Calculated properties

* Ag2 As1 Cl6 K1 in #146: r²SCAN+rVV10 splitting of the top two valence bands 0.00 eV
* As1 Na2 Rb1 in #59: r²SCAN+rVV10 m_h* along a 0.46 m_0, hole mass along the b-axis 3.2 m_0, m*_h,∥c 16 m_0
* WMoRh4 in C2/m: r²SCAN EFG tensor eigenvalue V_zz for W -3.45 ×10²¹ V/m², EFG asymmetry (W) 0.92, EFG tensor eigenvalue V_zz for Mo -1.71 ×10²¹ V/m², EFG asymmetry (Mo) 0.48, magnitude of e²qQ/h at the Mo site 0.907 MHz, highest ν_NQR(Mo) 0.261 MHz
* CuMnAm2O6 in P21/c: r²SCAN+U nearest-neighbour bond length d(Mn–O) 1.91 angstrom, nearest-neighbour bond length d(Cu–O) 1.96 angstrom, nearest-neighbour bond length d(Am–O) 2.29 angstrom
* In1 O4 V1 in #141: r²SCAN magnitude of e²qQ/h at the V site 1.50 MHz, highest ν_NQR(V) 0.322 MHz, EFG tensor eigenvalue V_zz for O 4.81 ×10²¹ V/m², EFG asymmetry (O) 0.57, magnitude of e²qQ/h at the O site 2.98 MHz, highest ν_NQR(O) 0.845 MHz
* CsTa2(P3O10)(PO4)2 in P-1: r²SCAN shifted to the HSE06 gap photon energy hν at the 1 per micron onset of direct absorption 5.08 eV, computed absorption edge offset above E_g 0.45 eV, photon energy hν at the 10 per micron onset of direct absorption 5.39 eV, absorption coefficient at 589 nm from direct transitions 0.00 per μm, ideal solar cell efficiency for a 0.5 μm thick absorber with direct absorption only 0.0 %
* Cr1 N1 O9 Rb1 U1 in #14: r²SCAN shifted to the HSE06 gap n (λ = 589 nm, E at 19° to a) 1.86, refractive index along the b axis at 589 nm 1.88, n at 589 nm along the indicatrix axis 13° from the crystallographic c axis 1.90
* K6 Mg2 O5 in #12: r²SCAN volume 20.2 Å³/atom